MACE-MPA-0 (machine-learned potential) run on WNi3 [P63/mmc, no. 194] finished: mean atomic volume = 11.9 Å³/atom
HISS run on RuAl3 [C2/c, no. 15] finished: mean atomic volume = 14.8 Å³/atom